DFT results

Crystal; Case; Method; Remark; Shortest distance from O vacancy to N [Å]; Distance between the two closest N atoms [Å]; Bond-vector change averaged over bonds far from the dopants [Å]
a free-standing (111) film of 6 cation layers cut from polar orthorhombic (Pca21) HfO2; polar axis c, with 1 × (OH⁻ added on the positive face and H⁺ added on the negative face), doped with 2 N for O and 1 O vacancy per 45 Å² cell, dopants in the outermost cation layer at the polarization's negative face; r²SCAN+rVV10; "not checked against measurements; includes a lasting rearrangement of the host"; 2.96; 3.51; 0.00